Zr(cyclo[CCHCHCHCH])(N(CH3)2)3 adsorbed on Al-terminated D023-ZrAl3(110) by rev-vdW-DF2 → longest Zr-C bond length within the adsorbate 2.89 Å, longest C-C bond length within the adsorbate 1.48 Å